DFT results

r²SCAN+rVV10 predicts that the etch step (*O)SiF3 + CF3(g) → *O• + SiF3(CF3)(g) (CF3• breaking the last Si-O back bond, from the Si side; once the site has reacted with 2 HF) on α-cristobalite SiO2(101) with a surface F concentration of 4.9 × 10¹⁴ atoms/cm² (1.63 nm² supercell) (remark: charges from the smooth valence density) has a Bader charge of the reacting Si atom at the transition state of 3.19 e, a Bader charge of the reacting O atom at the transition state of -1.05 e and a Bader charge of the reacting C atom at the transition state of 1.28 e.

r²SCAN+rVV10 predicts that the etch step (*N)2(*NH)SiH + HF(g) + H2O(g) → (*N)2SiHF···*NH2 + H2O(g) (HF adding across the Si-N back bond (to *NH), with H2O as the proton's relay) on β-Si3N4(0001) with 6.0 Si-H and 6.0 NH per nm² (1.50 nm² supercell) (remark: charges from the smooth valence density) has a Bader charge of the reacting Si atom at the transition state of 3.01 e, a Bader charge of the reacting N atom at the transition state of -1.88 e, a Bader charge of the reacting F atom at the transition state of -0.84 e and a Bader charge of the reacting O atom at the transition state of -1.31 e.